Simulation summary

At the HSE level, N₂PSnZr₄ in P-6m2, hexagonal shows a density of states N(E) averaged over approximately EF ± 0.2 eV of 0.272 states/eV per atom. At the GGA-PBEsol level, the point defect Pᵢ× in Ga₆InP₇ in Imm2, orthorhombic (28-atom cell, from the pure elements) shows an energy of formation of 3.09 eV. According to r²SCAN+rVV10, the point defect Ga_{Al} (site 3 of 4) in Al₅Ni₂Ti in P2/m, monoclinic (1 in 20) has a density of states N(E) averaged over approximately EF ± 0.4 eV of 0.551 states/eV per atom. According to GGA-PBEsol, the (010) Cu₂SiTe₃ surface in Fdd2, orthorhombic (12.5 Å film) has a VBM depth below vacuum of 4.91 eV. According to r²SCAN-L, a sheet of SeSnTeZn in P6₃mc, hexagonal (2 layers) (remark: doubtful) has a conduction band minimum below the vacuum level of 5.35 eV. At the r²SCAN+rVV10 level, the (100) ClIPb surface in P4/nmm, tetragonal (9.5 Å film) shows an E_surf of 0.22 J/m2. At the r²SCAN level, a (100) film of BaFeMnP₂ (about 8 Å thick) (remark: doubtful) shows a density of states N(E) averaged over approximately EF ± 0.2 eV of 0.367 states/eV per atom, a spin polarization near the Fermi level of 21.16 % and a largest single-site spin moment (m_max) of 3.681 μB. At the GGA-PBEsol level, the point defect Cl_{O} (next to 1 Ru) in Ba₃CaO₉Ru₂ in P6₃/mmc, hexagonal (1 in 18) (remark: not the ground state) shows a cell spin magnetic moment of 7 μB and a largest single-site spin moment (m_max) of 1.004 μB. At the LDA level, TaZn2Al5 in C2/m shows a density of states N(E) averaged over approximately EF ± 0.4 eV of 0.369 states/eV per atom. At the r²SCAN+D3(BJ)-ATM level, La₄SSe₃ in Pm-3m, cubic shows a ΔHf of -2.33 eV/atom. At the HSE level, the (110) surface of Nb2MoZn in P4/mmm (11.5 Å film) (remark: doubtful: it includes the strain energy of another functional's geometry) shows an E_surf of 2.42 J/m2. At the r²SCAN+D3(BJ) level, the point defect Si_{O} (3-fold site) in SrSnO₃ (strontium tin oxide) in Imma, orthorhombic (1 in 18) shows an energy of substitution of 8.71 eV. At the GGA-PBEsol level, the (100) AlPo₂Tl surface in I4/mcm, tetragonal (8.6 Å film) shows a conduction band minimum below the vacuum level of 4.51 eV. At the r²SCAN level, LaRh4Sn6 in I-42m shows a ΔHf of -0.63 eV/atom. At the GGA-PBEsol level, the point defect Zn_{Cd} (site 3 of 3) in CdPbS₂ in P1, triclinic (1 in 6) shows a unit-cell edge length a of 3.974 Å, a b lattice parameter of 6.873 Å, a c-axis length of 10.52 Å, an avg. dopant–NN distance (6 neighbors) of 2.603 Å and an atomic volume change ΔΩ/Ω0 of -1.547 %. According to rVV10, the point defect Na_{Sb} in Sb₂SnTe₄ in R-3m, rhombohedral (1 in 8) has an energy of substitution of -0.78 eV. According to HSE12s, CHf₄N₃ in P4/mmm, tetragonal has a calculated band-gap energy of 0.00 eV. According to r²SCAN+D3(BJ), a sheet of PtS₉SeSn₄ in Cm, monoclinic (1 layer) has a cleavage energy Ecl of 0.30 J/m2. At the GGA-PBEsol level, the (10-10) AuCa₃Ge₂In₃ surface in P-62m, hexagonal (6.3 Å film) shows an E_surf of 0.97 J/m2. At the SevenNet-l3i5 (machine-learned potential) level, CdCoLi₂N₂ in Cm, monoclinic shows a bulk modulus B of 70 GPa. According to optB88-vdW, the (001) Nb₂Ru surface in I4/mmm, tetragonal (19.1 Å film) (remark: doubtful: it includes the strain energy of another functional's geometry) has an E_surf of 3.13 J/m2. At the mBEEF level, the point defect Se_{Si} in Mg₂SiO₄ (dimagnesium silicate) in P-3m1, trigonal (1 in 6) (remark: doubtful: it includes the strain energy of another functional's geometry) shows an energy of substitution of 8.39 eV. At the GGA-PBEsol level, a neutral Pb vacancy (site 1 of 4) in Pb4Cd3S5Te2 in P1 (28-atom cell) shows an avg. 1NN radial relaxation around the defect (+ outward, − inward) of 0.102 Å and a max. displacement of host atoms of 0.238 Å. According to rVV10, the point defect Va_{S}× (site 6 of 8) in HfS₈SnTi₂ in P3m1, trigonal (36-atom cell) has a cell spin magnetic moment of 1.998 μB and a largest single-site spin moment (m_max) of 0.473 μB. According to r²SCAN, the (100) MoW₆ surface in C2/m, monoclinic (9.0 Å film) has an electron work function of 4.26 eV. At the r²SCAN+SOC level, the (110) surface of CaLaPdAu in F-43m (7.6 Å film) shows an electron work function of 2.88 eV. At the HSE03 level, the point defect Va_{S}× (site 2 of 3) in MoS₃SeV in Pmm2, orthorhombic (24-atom cell) shows a density of states N(E) averaged over approximately EF ± 0.4 eV of 0.301 states/eV per atom. At the GGA-PBEsol level, the (11-20) Mo₂P₄TaW surface in P3m1, trigonal (8.1 Å film) shows a density of states N(E) averaged over approximately EF ± 0.2 eV of 0.802 states/eV per atom. According to r²SCAN, the point defect Ge_{Ir}× (10-fold site) in GeIrTi in P-62c, hexagonal (36-atom cell, from the pure elements) has an energy of formation of 2.12 eV. At the r²SCAN level, KInS2 in Pna21 shows a ΔHf of -1.13 eV/atom. According to PBEsol+D3(BJ), the (11-20) surface of AgIn3 in P-6m2 (9.7 Å film) has a calculated band-gap energy of 0.00 eV. According to PBEsol+D3(BJ), the (10-11) CaMg₃ surface in P6₃/mmc, hexagonal (15.7 Å film) has a density of states N(E) averaged over approximately EF ± 0.2 eV of 0.666 states/eV per atom.